Computed values

With r²SCAN-D4//rev-vdW-DF2, we obtain for the sublimation 1/3 Sn3(Me)6S3(s) → SnC2H6S(g) (crystalline molecular solid, P21/c symmetry, primitive-cell Z = 8) (remark: the same calculation in rev-vdW-DF2 missed its lab check on differences between like compounds) a solid-to-gas enthalpy change at 298 K of 210.2 kJ/mol.